Computed values

tetragonal Ba₂SrNSb (P4/mmm, no. 123)
functional: optPBE-vdW
bulk modulus B_0: 41 GPa

In4Al2PSb5 (P3m1)
functional: PET-OMat-S (machine-learned potential)
bulk modulus B_0: 42 GPa